At the HSE06 level, HgSbO2F in P21/m (in the CdSbO2F lattice) shows a computed direct gap Eg,dir of 1.949 eV.